Calculated properties

We ran GGA-PBEsol on TiOsP (P-62m) and found that its volume is 13.6 Å3/atom.
When MgScGaO4 (Imma) is calculated with GGA-PBEsol, the calculated minimum direct band gap is 3.340 eV.